Computed values

MACE-MPA-0 (machine-learned potential) gives trigonal WAlN2 (P3m1) a volume of 11 Å³/atom.

PBE gives monoclinic Pt3NiGe2Si2 (Pm) a volume of 15 Å³/atom.